DFT results

## Ta4Mo3 (I4/mmm), neutral tantalum monovacancy (V_{Ta}) (8-fold site), 35-atom cell, Mo-rich
DFT (r2SCAN) results
defect formation energy: 4.63 eV